| Compound | Space group | System | Theory | Energy relative to the R3 ordering with 25% unlike pairs [meV per atom] |
|---|---|---|---|---|
| In2GaAlS6 | R3 | R3 order with 50% unlike pairs | PET-OMAD-S (machine-learned potential) | 10.01 |
| InGaAl2O6 | R3 | R3 order with 75% unlike pairs | SevenNet-l3i5 (machine-learned potential) | 16.12 |
| ScInGa₂O₆ | R3, No. 146 | R3 atomic arrangement with 38% mixed pairs | PBEsol | 1.349 |
| ordered LiTa₀.₅Nb₀.₅O₃ | R3, No. 146 | R3 atomic arrangement with 12% mixed pairs | PBE | 108.9 |